Simulation summary

DFT (r2SCAN) run on interstitial Zn in amorphous Ru₅₀Zr₅₀, seeded in the largest open-volume sites and relaxed, site-averaged (remark: this method missed its lab check; a learned potential made the glass; single hops understate the barrier to diffusion) finished: min E_m (single hop) = 0.82 eV
r2SCAN+rVV10 run on amorphous SiO2 with 4.1 OH per nm², band of the Si-O stretch of O bonded to Hf and Si (mixed with the Si-O stretch of OH bonded to Si; one mode per cell) at the reacting site before the step O-H* + O-Hf(C5H5)(NMe2)2* → (O)2Hf(C5H5)(NMe2)* + HNMe2 (earlier: HfCp(NMe2)3 binds at O-H and loses NMe2 as HNMe2), 1.5 nm² cell (remark: one small patch, and a learned potential made the glass) finished: mean length of the bonds involved in the stretch = 1.613 Å, longitudinal Cartesian force constant between the bonded atoms = 26.0 eV/Å², assigned motion's contribution to the vibrational band = 51 %
r2SCAN+rVV10 run on MoO₂Cl₂ adsorbed on Si(111)-(1×1)-F with monolayer F termination of the top Si atoms, molecularly adsorbed at 0.87 per nm² (remark: an idealized termination) finished: net QTAIM charge of the adsorbate = 0.02 e, vacuum level shift ΔE_vac due to adsorption = -0.58 eV
TASK on r2SCAN geometries run on Sn-substituted InSb (F-43m, 3.12% Sn occupancy on the Sb site, 4.5×10²⁰ cm⁻³), without spin-orbit coupling, r2SCAN+rVV10 cell size and shape kept as before doping, periodically spaced neutral dopants (remark: not checked against measurements) finished: hole–dopant coupling strength (RMS matrix element × cell volume, Δk = 0.48 Å⁻¹, 0.25 eV from the VBM) = 97 eV Å³
PBEsol on r2SCAN geometries run on nickel disilicide in Fm-3m, Ru impurity, rich limits from the elemental reference phases or the onset of spontaneous vacancy formation, neglecting secondary compound phases (remark: not checked against measurements) finished: equilibrium interstitial diffusion activation energy Q in the Ni-rich limit, measured from its lowest-energy site = 4.44 eV, equilibrium interstitial diffusion activation energy Q in the Si-rich limit, measured from its lowest-energy site = 5.60 eV
DFT (r2SCAN) run on zirconium monocarbide in Fm-3m, Li diffusing interstitially (remark: not checked against measurements) finished: 3D migration barrier = 1.45 eV, dissolution energy of Li at the rate-limiting saddle point (reference: bulk lithium) = 4.58 eV
harmonic transition-state theory on RPBE//rev-vdW-DF2 run on reaction AlCl* → Al* + Cl* on Al/Rh-terminated RhAl(110) precovered with 4.9 AlCl per nm², periodic surface cell of 1.01 square nanometres (remark: the barrier may be too high, as the path starts above the reactants' lowest state; any barrier to entering the layer is left out) finished: log10 γ (reaction probability per gas-phase collision with the surface, no blocking by the layer, 300 °C) = -1.5
TASK on r2SCAN geometries run on wurtzite CdSe, space group P6₃mc (No. 186), doped with In at 1.39% of the Cd sites (2.4×10^20 cm^-3), without spin-orbit coupling, r2SCAN+rVV10 cell size and shape kept as before doping, periodically spaced neutral dopants (remark: the same calculation in HSE06 missed its lab check) finished: theoretical ΔE_g (undoped host, same electron density, jellium background) = -0.020 eV, upward shift of the absorption onset energy (pristine host, same electron density, uniform neutralising background) = 0.759 eV, optical effective mass for the same electron doping modelled by a uniform neutralising background instead of dopants = 0.274 m_0, unscreened plasma energy ħω_p of the undoped host at the same electron density in jellium = 1.11 eV